Calculated properties

At the PBEsol level, a Mg interstitial in aluminum nitride (electrically neutral) shows a shortest Mg–Al interatomic distance of 2.30 angstrom, a radial force constant of the shortest Mg–Al pair of 10.1 eV/Å², a 2nd to 5th shortest Mg–Al interatomic distance of 2.48 angstrom and a bond-stretching force constant between magnesium and each of its 2nd to 5th closest aluminum atoms of 6.6 eV/Å².